With HSE06 on r2SCAN geometries, we obtain for the perfect dislocation of pure screw character in InP (F-43m) (dislocation with b = 1/2⟨110⟩ lying along ⟨110⟩, lowest-lying core structure located, periodic dipole model, 20 Å between cores) (remark: not checked against measurements; a split core, whose energy depends on the cell; the lowest core is split in two, so its energy depends on the cell) a dislocation line energy (core + elastic) of 0.667 eV/Å.